1. trigonal ZnCd3Se2Te2 [P3m1]: SCAN (remark: doubtful: it includes the strain energy of another functional's geometry) ΔEf -0.53 eV/atom
2. Sr2HfSnO6 [P4/mmm]: WC ΔEf -2.94 eV/atom
3. tetragonal LaBiSc2O6 [P4/mmm]: DFT-PBE ΔEf -2.70 eV/atom
4. tetragonal MnCoB2 [I-4m2]: DFT-PBE ΔEf -0.43 eV/atom